{"compound": "Ga3 In1 Sb4", "space_group": "P-43m", "system": "(100) face, terminated by a half layer of Ga over 2 Sb, from the bulk band edges", "method": "HSE06", "ionization energy [eV]": 4.61}